## GaAl2As3, (100) film, about 8 Å thick ({110} on the underlying cubic axes), with Sb for the outermost As
GGA-PBE results
EA: 4.0 eV

## zinc silicate (010) (Pbam, No. 55), film 14.0 angstroms in thickness
r2SCAN+D3(BJ) results
EA: 3.2 eV

## ordered GaP<sub>0.5</sub>As<sub>0.5</sub> (11-20) (P3m1, No. 156), film 9.8 angstroms in thickness
GGA-PBEsol results
EA: 3.9 eV

## antifluorite potassium sulfide (111), film 17.2 angstroms in thickness
LAK results
EA: 1.0 eV

## GaAlNP (11-20) (P3m1, No. 156), film 5.2 angstroms in thickness
RPBE results
EA: 3.9 eV

## NaAlSi (100) (P4/nmm, No. 129), film 8.1 angstroms in thickness
LDA results
EA: 3.5 eV

## InAlSbAs (11-20) (P3m1, No. 156), film 19.7 angstroms in thickness
r2SCAN+D3(BJ)-ATM results
EA: 4.2 eV

## MgCdZn<sub>2</sub>S<sub>4</sub> (11-20) (P3m1, No. 156), film 3.9 angstroms in thickness
GGA-PBE results
EA: 3.1 eV

## BN (F-43m), (110) surface, 11.5 Å film
LDA results
EA: 4.5 eV
observed: BN (cubic, F-43m): electron affinity = -0.3 eV

## CdZn2S2Se (I-4m2), (100) surface, 4.0 Å film
LDA results
EA: 3.7 eV

## SiO2, (0001) film, about 7 Å thick
PBE0@PBE results
EA: 4.0 eV

## ordered Ga<sub>0.2</sub>Al<sub>0.8</sub>P (100) (I-4m2, No. 119), film 7.8 angstroms in thickness
revPBE+D3(BJ) results
EA: 4.2 eV

## wurtzite zinc sulfide (10-10) (P6<sub>3</sub>mc, No. 186), film 6.6 angstroms in thickness
HSE06@PBE results
EA: 3.2 eV
observed: ZnS (phase not stated): electron affinity = 3.8 eV

## SrMgSe<sub>2</sub> (110) (P4/mmm, No. 123), film 14.8 angstroms in thickness
revTPSS results
EA: 3.2 eV

## BaSrF4 (R-3m), (11-20) surface, 8.6 Å film
GGA-PBE results
EA: 1.0 eV

## baddeleyite-type titanium dioxide (001) (P2<sub>1</sub>/c, No. 14), film 7.5 angstroms in thickness
GGA-PBE results
EA: 4.8 eV
observed: TiO2 (phase not stated): electron affinity = 4.2 eV (approximate, solar cell photoanode)